r2SCAN run on elemental rhodium (space group Fm-3m), cleavage through a sheet of Zr on Rh sites in the (111) plane, zirconium sheet concentration 4.0/nm², equivalent to 1 in every 4 primitive planar cells, neutral supercell, split at an interlayer distance of 2.19 Å (remark: not checked against measurements; r2SCAN probably overstates the clean faces' magnetism) finished: ideal work of separation to form two relaxed surfaces = 4.47 J m⁻²
r²SCAN+rVV10 on r²SCAN geometries run on molybdenum (space group Im-3m), cleavage through a sheet of Mn on Mo sites in the (100) plane, manganese sheet concentration 2.52/nm², equivalent to 1 in every 4 primitive planar cells, neutral supercell, split at an interlayer distance of 1.58 Å (remark: not checked against measurements; r2SCAN probably overstates the clean faces' magnetism) finished: ideal work of separation to form two relaxed surfaces = 6.95 J m⁻²
RPBE on rescaled r²SCAN geometries run on VC (space group Fm-3m), cleavage on the (110) plane, cut between atomic planes 1.47 Å apart, with V and C outermost on both sides (remark: not checked against measurements; the slab has begun to turn into another phase) finished: Griffith work of fracture after relaxation in a 1×1 in-plane cell (both fracture surfaces together) = 5.45 J m⁻², unrelaxed cleavage energy (total for both faces) = 6.55 J m⁻²